Calculated properties

Hf2Pt2S3Se5 in Cm by r2SCAN+D3(BJ) -> formation energy -0.98 eV/atom
ZrCd in P4/nmm by r2SCAN -> density of states within about 0.2 eV of the Fermi level 0.692 states/eV per atom, mean Fermi velocity 4.049 10⁵ m/s
InGa3Al2AsSb5 in P1 by MACE-MPA-0 (machine-learned potential) -> bulk modulus 49 GPa
PdCuAgAu5 in C2/c by r2SCAN -> energy of mixing from PdCuAu6 and PdCuAg6 in the I4/mmm structure -16.71 meV/atom
Ti6CSb2 in Fm-3m, (1 0 1) face, 19.1 Å film by HISS -> theoretical band gap 0.00 eV
TaNb2WCo8 in P3m1, neutral Va(Nb) (next to 12 Co, 1 Nb and 3 Ta), 36-atom cell by r2SCAN+rVV10 -> density of states within about 0.4 eV of the Fermi level 1.062 states/eV per atom, spin polarisation near the Fermi level -25.06 %, net spin moment of the cell 38.13 μB, largest spin moment on one atom 1.710 μB
Pd3Bi3Sb in R-3, Pb(Bi), 1 in 12 by PBEsol -> substitution energy 0.04 eV
Mg5Au3 in I4/mcm by EAM (force field) -> lowest optical phonon at the zone centre (negative if imaginary) -30.05 cm⁻¹
Sr6TiMnSn2O14 in Amm2 by PET-OMat-S (machine-learned potential) (remark: doubtful: the cell and its end members may not have kept one structure) -> energy of mixing from Sr3MnSnO7 and Sr3TiSnO7 in the I4mm structure -3.555 meV/atom
Au2Ag3 in Immm, (0 0 1) face, 21.5 Å film by r2SCAN -> mean distance to the nearest neighbour 2.860 Å, distance between the film's outermost nuclei 20.10 Å, shortest distance between two atoms 2.811 Å
Pt2NiCu9 in Cmmm by rMS-RPBEl -> density of states within about 0.4 eV of the Fermi level 0.615 states/eV per atom
Fe2Si in P4/mmm, (1 0 1) face, 10.5 Å film by PBEsol -> theoretical band gap 0.00 eV
Pb3Sn2Se5 in Immm, (100) surface, 8.5 Å film by r2SCAN+rVV10 -> electron affinity 3.53 eV
Cu2I3 in Cc by r2SCAN -> lattice constant a 7.251 Å, lattice constant b 12.60 Å, lattice constant c 7.189 Å
LaCu2Bi2S2O4 in I4/mmm, neutral Cu(S), 33-atom cell by r2SCAN+D3(BJ) -> mean outward shift of the defect site's first shell of neighbours 0.093 Å, largest shift of a host atom 0.106 Å
Y4Rh3Bi8 in P-4m2 by LDA -> density of states within about 0.4 eV of the Fermi level 0.641 states/eV per atom